Calculated properties

β-ZrF₄(100) bearing one additional ZrF₄ unit, reaction ZrCl* + F* + SiCl4(g) → ZrCl2* + SiFCl3(g) at the added Zr atom (originally bonded to 6 F), surface area of 1.54 nm² per cell / ωB97M-V//r2SCAN+rVV10 (remark: not checked against measurements) / reaction energy of the ligand uptake step -0.22 eV
fluorinated (1̄11) facet of m-HfO₂ carrying 18.3 F per square nanometre, reaction Hf* + F* + CF3COOH(g) → Hf(CF3COO)* + HF(g) at a top Hf atom (originally bonded to already come out onto the surface, 6.3 Å from its site, and has 6 F), rebuilt surface structure, A_cell = 1.31 nm² / ωB97M-V//r2SCAN+rVV10 (remark: not checked against measurements; the surface has many rebuilt forms, and lower ones may exist; the surface is metastable, as it has a lower form) / reaction energy of the ligand uptake step -0.14 eV
α-cristobalite SiO2(101) with 4.9 F per nm², reaction Si* + F* + H2O(g) → Si(OH)* + HF(g) at a top Si atom (originally bonded to 3 O and 1 F), 1.63 nm² cell / ωB97M-V//r2SCAN+rVV10 (remark: not checked against measurements) / reaction energy of the ligand uptake step 0.33 eV
F-terminated α-Al₂O₃(0001) (10.2 F/nm²), reaction Al(OCH3)* + F* + Si(CH3)3(OCH3)(g) → Al(OCH3)2* + SiF(CH3)3(g) at a top Al atom (originally bonded to 3 F and 3 O), rebuilt surface structure, A_cell = 1.37 nm² / ωB97M-V//r2SCAN+rVV10 (remark: not checked against measurements; the starting site has a lower form; the surface has many rebuilt forms, and lower ones may exist) / reaction energy of the ligand uptake step -0.71 eV
LaF3(0001), reaction La* + NMe3(g) → La(NMe3)* at a top La atom (originally bonded to 9 F), 1.33 nm² cell / rev-vdW-DF2//r2SCAN+rVV10 (remark: not checked against measurements) / reaction energy of the ligand uptake step -0.85 eV
amorphous HfF₄, reaction Hf* + NH3(g) → Hf(NH3)* at a top Hf atom (originally bonded to 6 F), surface area of 1.39 nm² per cell / RPBE//r2SCAN+rVV10 (remark: not checked against measurements; one site of one small amorphous model) / reaction energy of the ligand uptake step -0.96 eV
GaF₃(011̄2) at its fivefold site, reaction GaCl* + F* + HCl(g) → GaCl2* + HF(g) at a top Ga atom (originally bonded to 5 F), surface area of 2.01 nm² per cell / r2SCAN+rVV10 (remark: not checked against measurements; a state may be metastable) / reaction energy of the ligand uptake step 0.25 eV
pristine wurtzite ZnO(101̄0), reaction Zn* + CF3COOH(g) → Zn(CF3COO)* + H* (on O) at a top Zn atom (originally bonded to 3 O), surface area of 1.34 nm² per cell / HSE06-D3(BJ)//r2SCAN+rVV10 (remark: not checked against measurements) / reaction energy of the ligand uptake step -2.48 eV
β-ZrF₄(100) bearing one additional ZrF₄ unit, reaction Zr(Me2amd)* + F* + H(Me2amd)(g) → Zr(Me2amd)2* + HF(g) (Me2amd = N,N'-dimethylacetamidinate) at the added Zr atom (originally bonded to 6 F), surface area of 1.54 nm² per cell / HSE06-D3(BJ)//r2SCAN+rVV10 (remark: not checked against measurements) / reaction energy of the ligand uptake step 0.08 eV
ZnF2(110), reaction Zn(hfac)* + F* + Hhfac(g) → Zn(hfac)2* + HF(g) at a top Zn atom (originally bonded to 5 F), 1.65 nm² cell / RPBE//r2SCAN+rVV10 (remark: not checked against measurements; a state may be metastable) / reaction energy of the ligand uptake step 2.05 eV
(112̄0) surface of α-AlF₃, reaction Al(hfac)* + F* + Hhfac(g) → Al(hfac)2* + HF(g) at a top Al atom (originally bonded to 5 F), surface area of 1.39 nm² per cell / ωB97M-V//r2SCAN+rVV10 (remark: not checked against measurements; a state may be metastable) / reaction energy of the ligand uptake step -0.60 eV
bare rutile-phase TiO₂(110) slab, reaction Ti(OCH3)2* + CH3OH(g) → Ti(OCH3)3* + H* (on O) at a top Ti atom (originally bonded to 5 O), surface area of 1.15 nm² per cell / r2SCAN+rVV10 (remark: not checked against measurements; a state may be metastable; sensitive to the slab's thickness; the last uptake includes an O atom's return to its site) / reaction energy of the ligand uptake step -1.73 eV
bare rutile-phase SnO₂(110) slab, reaction Sn(acac)3* + Hacac(g) → Sn(acac)4* + H* (on O) at a top Sn atom (originally bonded to 5 O), surface area of 1.29 nm² per cell / rev-vdW-DF2//r2SCAN+rVV10 (remark: not checked against measurements; a state may be metastable; crowded by its periodic images; sensitive to the slab's thickness) / reaction energy of the ligand uptake step -1.20 eV
bare MgO(100), reaction Mg* + CH3SH(g) → Mg(SCH3)* + H* (on O) at a top Mg atom (originally bonded to 5 O), 1.41 nm² cell / RPBE//r2SCAN+rVV10 (remark: not checked against measurements) / reaction energy of the ligand uptake step 0.17 eV
(111)-oriented bixbyite In₂O₃ with a clean surface, reaction In(Me2amd)* + H(Me2amd)(g) → In(Me2amd)2* + H* (on O) (Me2amd = N,N'-dimethylacetamidinate) at a top In atom (originally bonded to 5 O), surface area of 1.78 nm² per cell / RPBE//r2SCAN+rVV10 (remark: not checked against measurements; a state may be metastable) / reaction energy of the ligand uptake step 1.10 eV
clean β-Ga₂O₃(010), reaction Ga* + Hhfac(g) → Ga(hfac)* + H* (on O) at a top Ga atom (originally bonded to 3 O), surface area of 1.37 nm² per cell / HSE06-D3(BJ)//r2SCAN+rVV10 (remark: not checked against measurements; the surface is metastable, as it has a lower form) / reaction energy of the ligand uptake step -3.04 eV
YF₃(010), reaction YH* + F* + SiH4(g) → YH2* + SiH3F(g) at a top Y atom (originally bonded to 8 F), surface area of 1.66 nm² per cell / ωB97M-V//r2SCAN+rVV10 (remark: not checked against measurements) / reaction energy of the ligand uptake step 1.26 eV
NiCl₂(101̄4), reaction Ni* + THF(g) → Ni(THF)* at a top Ni atom (originally bonded to 5 Cl), surface area of 1.44 nm² per cell / HSE06-D3(BJ)//r2SCAN+rVV10 (remark: not checked against measurements) / reaction energy of the ligand uptake step -1.00 eV
InF₃(011̄2), reaction In(OCH3)2* + F* + Si(CH3)3(OCH3)(g) → In(OCH3)3* + SiF(CH3)3(g) at a top In atom (originally bonded to 6 F), surface area of 1.17 nm² per cell / ωB97M-V//r2SCAN+rVV10 (remark: not checked against measurements) / reaction energy of the ligand uptake step -0.24 eV